Computed values

Formula & Space group & Method & Result \\
\hline
Cu$_{2}$ScSi$_{2}$ & I4/mmm & r²SCAN & minimum over directions of the r2SCAN phonon-limited resistivity ρ at room temperature 9.53 μΩ-cm; ratio of the largest to the smallest principal resistivity calculated with r2SCAN 1.13; r2SCAN electron-phonon resistivity at 77 K in the Ziman approximation 1.13 μΩ-cm; phonon-limited temperature coefficient of resistivity α (r2SCAN, 300 K) 0.393 % per K; Drude mean free time of electrons at room temperature from the r2SCAN functional 24.0 fs; r2SCAN plasma frequency 4.53 eV \\
Co$_{2}$KP$_{2}$ & I4/mmm & r²SCAN & minimum over directions of the r2SCAN phonon-limited resistivity ρ at room temperature 12.13 μΩ-cm; ratio of the largest to the smallest principal resistivity calculated with r2SCAN 18.52; r2SCAN electron-phonon resistivity at 77 K in the Ziman approximation 1.79 μΩ-cm; phonon-limited temperature coefficient of resistivity α (r2SCAN, 300 K) 0.40 % per K; τ$_{Drude}$(300 K) 25.0 fs; r2SCAN plasma frequency 3.32 eV \\
Nb2BeBP & P-6m2 & r²SCAN & minimum over directions of the r2SCAN phonon-limited resistivity ρ at room temperature 28.09 μΩ-cm; ratio of the largest to the smallest principal resistivity calculated with r2SCAN 1.09; r2SCAN electron-phonon resistivity at 77 K in the Ziman approximation 2.43 μΩ-cm; phonon-limited TCR at room temperature 0.43 % per K; Drude mean free time of electrons at room temperature from the r2SCAN functional 21.5 fs; r2SCAN plasma frequency 2.77 eV \\
Pd$_{5}$MgSe & P4/mmm & r²SCAN & minimum over directions of the r2SCAN phonon-limited resistivity ρ at room temperature 20.63 μΩ-cm \\
LaNi2B2C & I4/mmm & r²SCAN & minimum over directions of the r2SCAN phonon-limited resistivity ρ at room temperature 14.62 μΩ-cm; ratio of the largest to the smallest principal resistivity calculated with r2SCAN 1.68; r2SCAN electron-phonon resistivity at 77 K in the Ziman approximation 2.05 μΩ-cm; phonon-limited temperature coefficient of resistivity α (r2SCAN, 300 K) 0.41 % per K; Drude mean free time of electrons at room temperature from the r2SCAN functional 13.8 fs; r2SCAN plasma frequency 4.59 eV \\
MgCoSi & P4/nmm & r²SCAN & minimum over directions of the r2SCAN phonon-limited resistivity ρ at room temperature 10.70 μΩ-cm; ratio of the largest to the smallest principal resistivity calculated with r2SCAN 1.17; r2SCAN electron-phonon resistivity at 77 K in the Ziman approximation 1.23 μΩ-cm; phonon-limited TCR at room temperature 0.40 % per K; Drude mean free time of electrons at room temperature from the r2SCAN functional 16.9 fs; r2SCAN plasma frequency 4.94 eV \\
Li2MgGa2 & R-3m & r²SCAN & minimum over directions of the r2SCAN phonon-limited resistivity ρ at room temperature 19.57 μΩ-cm; ratio of the largest to the smallest principal resistivity calculated with r2SCAN 1.72; r2SCAN electron-phonon resistivity at 77 K in the Ziman approximation 5.45 μΩ-cm; phonon-limited temperature coefficient of resistivity α (r2SCAN, 300 K) 0.35 % per K; Drude mean free time of electrons at room temperature from the r2SCAN functional 7.1 fs; r2SCAN plasma frequency 5.05 eV \\
CuCo2S4 & Fd-3m & r²SCAN & minimum over directions of the r2SCAN phonon-limited resistivity ρ at room temperature 93.23 μΩ-cm \\
LiPdCu2 & P4/mmm & r²SCAN & minimum over directions of the r2SCAN phonon-limited resistivity ρ at room temperature 3.41 μΩ-cm; ratio of the largest to the smallest principal resistivity calculated with r2SCAN 1.13; Ziman resistivity ρ$_{e}$-ph at T = 77 K 0.53 μΩ-cm; phonon-limited temperature coefficient of resistivity α (r2SCAN, 300 K) 0.372 % per K; Drude mean free time of electrons at room temperature from the r2SCAN functional 27.4 fs; r2SCAN plasma frequency 7.10 eV \\
LaRh3B & Pm-3m & r²SCAN & minimum over directions of the r2SCAN phonon-limited resistivity ρ at room temperature 23.00 μΩ-cm; ratio of the largest to the smallest principal resistivity calculated with r2SCAN 1; r2SCAN electron-phonon resistivity at 77 K in the Ziman approximation 4.08 μΩ-cm; phonon-limited temperature coefficient of resistivity α (r2SCAN, 300 K) 0.361 % per K; Drude mean free time of electrons at room temperature from the r2SCAN functional 12.7 fs; r2SCAN plasma frequency 4.09 eV \\
ScMgRh2 & Fm-3m & r²SCAN & minimum over directions of the r2SCAN phonon-limited resistivity ρ at room temperature 4.68 μΩ-cm; ratio of the largest to the smallest principal resistivity calculated with r2SCAN 1; r2SCAN electron-phonon resistivity at 77 K in the Ziman approximation 0.71 μΩ-cm; phonon-limited temperature coefficient of resistivity α (r2SCAN, 300 K) 0.365 % per K; Drude mean free time of electrons at room temperature from the r2SCAN functional 29.1 fs; r2SCAN plasma frequency 5.99 eV \\
CaNiSiN & P4/nmm & r²SCAN & minimum over directions of the r2SCAN phonon-limited resistivity ρ at room temperature 21.81 μΩ-cm \\
AlCoTh & P$\bar{6}$2m & r²SCAN & minimum over directions of the r2SCAN phonon-limited resistivity ρ at room temperature 30.55 μΩ-cm; ratio of the largest to the smallest principal resistivity calculated with r2SCAN 2.51; r2SCAN electron-phonon resistivity at 77 K in the Ziman approximation 9.48 μΩ-cm; phonon-limited TCR at room temperature 0.35 % per K; Drude mean free time of electrons at room temperature from the r2SCAN functional 9.0 fs; r2SCAN plasma frequency 3.26 eV \\
ZnPt$_{2}$Li & Fm$\bar{3}$m & r²SCAN & minimum over directions of the r2SCAN phonon-limited resistivity ρ at room temperature 4.23 μΩ-cm; ratio of the largest to the smallest principal resistivity calculated with r2SCAN 1; r2SCAN electron-phonon resistivity at 77 K in the Ziman approximation 0.82 μΩ-cm; phonon-limited temperature coefficient of resistivity α (r2SCAN, 300 K) 0.358 % per K; Drude mean free time of electrons at room temperature from the r2SCAN functional 24.1 fs; r2SCAN plasma frequency 6.94 eV \\
CoLaSi$_{3}$ & I4mm & r²SCAN & minimum over directions of the r2SCAN phonon-limited resistivity ρ at room temperature 26.31 μΩ-cm \\
In$_{3}$Lu & Pm$\bar{3}$m & r²SCAN & minimum over directions of the r2SCAN phonon-limited resistivity ρ at room temperature 12.09 μΩ-cm; ratio of the largest to the smallest principal resistivity calculated with r2SCAN 1; r2SCAN electron-phonon resistivity at 77 K in the Ziman approximation 2.52 μΩ-cm; phonon-limited temperature coefficient of resistivity α (r2SCAN, 300 K) 0.34 % per K; Drude mean free time of electrons at room temperature from the r2SCAN functional 8.8 fs; r2SCAN plasma frequency 6.77 eV \\